First-principles data

Q: What does G₀W₀@r²SCAN give for NaSn2As2 (space group R-3m)?
A: The lifetime of electrons at 2 eV by G0W0 is 11.8 fs, the inelastic mean free path of electrons at 2 eV by G0W0 is 6.0 nm, the inelastic mean free path of electrons at 5 eV by G0W0 is 1.5 nm, the lifetime of holes at 2 eV by G0W0 is 3.2 fs and the inelastic mean free path of holes at 2 eV by G0W0 is 1.7 nm.

Task: estimate the G₀W₀@r²SCAN result for TaBeSi (space group P63/mmc).
Answer: lifetime of electrons at 2 eV by G0W0 8.2 fs, inelastic mean free path of electrons at 2 eV by G0W0 4.8 nm, inelastic mean free path of electrons at 5 eV by G0W0 1.5 nm, lifetime of holes at 2 eV by G0W0 11.1 fs and inelastic mean free path of holes at 2 eV by G0W0 6.3 nm

Task: estimate the G₀W₀@r²SCAN result for AgAuHg (space group I4mm).
Answer: lifetime of electrons at 2 eV by G0W0 14.0 fs, inelastic mean free path of electrons at 2 eV by G0W0 19.2 nm, inelastic mean free path of electrons at 5 eV by G0W0 4.5 nm, lifetime of holes at 2 eV by G0W0 14.1 fs and inelastic mean free path of holes at 2 eV by G0W0 15.8 nm

Q: What does G₀W₀@r²SCAN give for beta-MoGe2 (space group I4/mmm)?
A: The lifetime of electrons at 2 eV by G0W0 is 16.2 fs, the inelastic mean free path of electrons at 2 eV by G0W0 is 8.2 nm, the inelastic mean free path of electrons at 5 eV by G0W0 is 2.2 nm, the lifetime of holes at 2 eV by G0W0 is 15.8 fs and the inelastic mean free path of holes at 2 eV by G0W0 is 5.6 nm.